First-principles data

formula & space group & system & functional & remark & result \\
\hline
NbGe2O6 & No. 162 & - & MACE-MPA-0 (machine-learned potential) & without LO-TO splitting & highest zone-center phonon 576 cm-1 \\
Nb2KCsO6 & No. 38 & lattice fixed to that of RbKNb2O6 & SCAN0 & - & computed smallest direct gap 5.254 eV \\
Ru3Ti5 & No. 229 & - & r²SCAN & - & volume 15.0 Å³/atom \\
RhCoAs2 & No. 11 & - & HSE & - & computed band gap 0.00 eV \\
PtCo5Ni4 & P3m1 & - & SevenNet-0 (machine-learned potential) & - & lowest optical phonon at the zone centre (negative if imaginary) 34.91 cm⁻¹ \\
CoAgO2 & No. 166 & - & PET-MAD-S 1.6+D3(BJ) (machine-learned potential) & - & volume 10.2 Å³/atom \\
Al4CuNi & No. 156 & (10-10) biaxial strain, ε = -3% & PET-OMat-S (machine-learned potential) & - & volume 13.8 Å³/atom \\
hexagonal CsNiF3 & P63/mmc & spins alternating (0001) planes & r2SCAN+rVV10 & - & computed band gap 3.52 eV \\
CaSrB4C4 & No. 124 & - & LAK & doubtful: it includes the strain energy of another functional's geometry & formation energy -0.41 eV/atom \\
Ba2Ni3O8 & C2/m & - & GGA-PBEsol & - & formation energy -1.44 eV/atom \\
Rh8V & No. 139 & at a pressure of 3 GPa & GGA-PBEsol & - & volume 13.3 Å³/atom \\
C6H5I2N & No. 19 & (010) biaxial strain, ε_∥ = +2%, ε_⊥ = 0 & r2SCAN+D3(BJ)-ATM & - & energy relative to the unstrained cell 0.610 meV/atom; mean in-plane stress, positive in tension 0.301 GPa \\
NiCoFeV & No. 47 & - & GGA-PBEsol & doubtful & elastic Debye temperature 589.7 K \\
BiZnHf & No. 139 & - & vdW-DF-cx & doubtful: it includes the strain energy of another functional's geometry & formation energy -0.17 eV/atom \\
CuMn2IO6 & R3 & - & CHGNet 0.3.0 (machine-learned potential) & - & elastic constant C44 11.57 GPa; Poisson's ratio (Hill average) 0.379; longitudinal speed of sound in a polycrystal 4.070 km/s; transverse speed of sound in a polycrystal 1.800 km/s; elastic Debye temperature 259.7 K \\
AgPtF6 & No. 148 & - & r²SCAN & - & volume 13.6 Å³/atom \\